Relaxed structures from a DFT study of the recoil ejection of N from the surface of bare TiN(111), ending in Ti

They can include metastable forms, forms that only their symmetry keeps from distorting, and reference structures, such as a clean host or a free molecule. Many lattices were held, and may come from another functional. Learned potentials proposed many of the starting structures, and made any amorphous part.

A slab (36 N, 12 O and 48 Ti atoms, net moment 9.6 μB), relaxed in r2SCAN with the first 48 atoms held:
96
Lattice="10.3475 0 0 -5.1737 8.9612 0 0 0 22.2" pbc="T T F"
O 1.725 0 2
O 6.898 0 2
O -0.862 1.494 2
O 4.311 1.494 2
O 1.725 2.987 2
O 6.898 2.987 2
O -0.862 4.481 2
O 4.311 4.481 2
O -3.449 5.974 2
O 1.725 5.974 2
O -0.862 7.468 2
O 4.311 7.468 2
Ti 3.449 0 2.95
Ti 8.623 0 2.95
Ti 0.862 1.494 2.95
Ti 6.036 1.494 2.95
Ti -1.725 2.987 2.95
Ti 3.449 2.987 2.95
Ti 0.862 4.481 2.95
Ti 6.036 4.481 2.95
Ti -1.725 5.974 2.95
Ti 3.449 5.974 2.95
Ti -4.311 7.468 2.95
Ti 0.862 7.468 2.95
N 0 0 4.17
N 5.174 0 4.17
N 2.587 1.494 4.17
N 7.761 1.494 4.17
N 0 2.987 4.17
N 5.174 2.987 4.17
N -2.587 4.481 4.17
N 2.587 4.481 4.17
N 0 5.974 4.17
N 5.174 5.974 4.17
N -2.587 7.468 4.17
N 2.587 7.468 4.17
Ti 1.725 0 5.389
Ti 6.898 0 5.389
Ti -0.862 1.494 5.389
Ti 4.311 1.494 5.389
Ti 1.725 2.987 5.389
Ti 6.898 2.987 5.389
Ti -0.862 4.481 5.389
Ti 4.311 4.481 5.389
Ti -3.449 5.974 5.389
Ti 1.725 5.974 5.389
Ti -0.862 7.468 5.389
Ti 4.311 7.468 5.389
N 3.45 0.001 6.641
N 8.623 0.001 6.641
N 0.863 1.494 6.641
N 6.037 1.494 6.641
N -1.724 2.988 6.641
N 3.45 2.988 6.641
N 0.863 4.481 6.641
N 6.037 4.482 6.641
N -1.724 5.975 6.641
N 3.45 5.975 6.641
N -4.311 7.468 6.641
N 0.863 7.469 6.641
Ti 2.585 1.49 7.885
Ti 7.758 1.49 7.885
Ti -0.002 2.984 7.885
Ti 5.172 2.984 7.885
Ti 2.585 4.477 7.885
Ti 7.759 4.477 7.885
Ti -0.002 5.971 7.885
Ti 5.172 5.971 7.885
Ti -2.589 7.464 7.885
Ti 2.585 7.464 7.885
Ti -0.002 8.958 7.885
Ti 5.172 8.958 7.885
N 1.725 0.002 9.11
N 6.899 0.002 9.11
N -0.861 1.495 9.109
N 4.312 1.495 9.109
N 1.726 2.988 9.11
N 6.899 2.989 9.11
N -0.861 4.482 9.109
N 4.312 4.482 9.11
N -3.448 5.976 9.11
N 1.726 5.975 9.11
N -0.861 7.469 9.109
N 4.313 7.469 9.109
Ti 3.454 0.007 10.249
Ti 8.628 0.008 10.249
Ti 0.866 1.501 10.249
Ti 6.04 1.502 10.249
Ti -1.719 2.995 10.249
Ti 3.455 2.995 10.249
Ti 0.867 4.489 10.249
Ti 6.04 4.488 10.249
Ti -1.72 5.982 10.249
Ti 3.454 5.982 10.249
Ti -4.307 7.476 10.249
Ti 0.867 7.476 10.249
